crystal	symmetry	system	functional	mean radial displacement of the defect's first coordination shell (positive outward) [Å]	max. displacement of host atoms [Å]
NbMoS2Se2	#187	neutral molybdenum on the niobium site (MoNb), 24-atom cell	PBE+D3(BJ)	-0.036	0.038
Ta3TiC4	Pm-3m	neutral Ti-on-Ta antisite, 32-atom cell	GGA-PBE	-0.013	0.018
HfMoN2	P-6m2	neutral Mo vacancy, 32-atom cell	GGA-PBEsol	0.191	0.345
rhombohedral BaTiO3	#160	neutral titanium on the barium site (TiBa), 35-atom cell	GGA-PBEsol	-0.039	0.226
InSc3N4	#25	neutral vacant indium site (VIn), 32-atom cell	r²SCAN	0.130	0.204
Ti2CS MAX phase	-	neutral vacant titanium site (VTi), 32-atom cell	r²SCAN	0.096	0.096
InAl2N3	#8	neutral vacant aluminum site (VAl) (site 2 of 4), 36-atom cell	GGA-PBE	0.257	0.278
SiC3	#160	neutral vacant carbon site (VC) (next to 3 C and 1 Si), under -0.75% of biaxial strain in the (0001) plane ({111} on the underlying cubic axes), 28-atom cell	GGA-PBEsol	0.099	0.377
GaAl2Sb3	#156	neutral vacant antimony site (VSb) (next to 4 Al), 24-atom cell	GGA-PBE	-0.208	0.708
SnPtS2Se2	P-3m1	neutral S vacancy, 24-atom cell	PBE+D3(BJ)	-0.087	1.117
Ti2IrPdSi4	Pm	neutral Pd vacancy, 32-atom cell	r²SCAN	-0.172	0.492
Cd2SeS	#115	neutral vacant selenium site (VSe), 32-atom cell	GGA-PBEsol	-0.366	0.661
Hf3Ti3C2N4	#8	neutral vacant carbon site (VC) (next to 4 Hf and 2 Ti), 36-atom cell	r²SCAN	0.093	0.145
Pb2CdSn3Te6	P4/mmm	neutral Te vacancy (next to 4 Cd and 2 Sn), 24-atom cell	GGA-PBEsol	-0.091	0.458
Hf3Ge3N8	Imm2	neutral N vacancy (next to 3 Ge and 1 Hf), 28-atom cell	r²SCAN	0.031	0.173
Pb3ZrTi2O9	#35	neutral vacant oxygen site (VO) (next to 1 Ti), 30-atom cell	GGA-PBE	0.127	0.356
Hf2SnSiO8	#119	neutral vacant hafnium site (VHf) (4-fold site), 48-atom cell	GGA-PBE	-0.126	0.384
Mg4CdO5	#166	neutral vacant oxygen site (VO) (site 3 of 3), 40-atom cell	GGA-PBE	-0.014	0.129
Ti2SiGe	#12	neutral vacant germanium site (VGe), 32-atom cell	GGA-PBE	-0.058	0.154
Nb3Mo5N8	#25	neutral vacant nitrogen site (VN) (site 1 of 4), 32-atom cell	GGA-PBE	0.012	0.060
SnZnSe2	#160	neutral tin on the selenium site (SnSe) (next to 3 Sn), 28-atom cell	PBE+D3(BJ)	-0.116	0.122
CuPt-ordered InGaP2	#160	neutral phosphorus on the indium site (PIn), 28-atom cell	GGA-PBEsol	-0.112	0.247
TaNbAl6	#12	neutral tantalum on the aluminum site (TaAl) (next to 8 Al, 3 Nb and 1 Ta), 24-atom cell	GGA-PBE	-0.003	0.049
Ti3CoAl4	P3m1	neutral Co-on-Ti antisite (site 2 of 3), 32-atom cell	GGA-PBEsol	-0.058	0.146
Ga4Se3S	#156	neutral vacant selenium site (VSe) (site 3 of 3), 32-atom cell	PBE+D3(BJ)	-0.217	0.224
TiRhCoAl	P4mm	neutral Al vacancy, 32-atom cell	GGA-PBEsol	-0.007	0.213
In3GaP2As2	Amm2	neutral Ga-on-In antisite (site 2 of 2), 32-atom cell	GGA-PBEsol	-0.135	0.141
PtPdTe4	P2/m	neutral Te vacancy (next to 2 Pd and 1 Pt), 24-atom cell	GGA-PBEsol	0.059	0.132
Y2AlSi2	C2/m	neutral Si vacancy, 35-atom cell	r²SCAN	0.005	0.043
ScAu3	P63/mmc	neutral Au vacancy, 24-atom cell	r²SCAN	-0.043	0.076
Sn2Si3Ge5	#8	neutral silicon on the tin site (SiSn) (next to 4 Ge), 30-atom cell	GGA-PBE	-0.181	0.191
L10 TiGa	-	neutral vacant gallium site (VGa), 32-atom cell	GGA-PBEsol	-0.020	0.050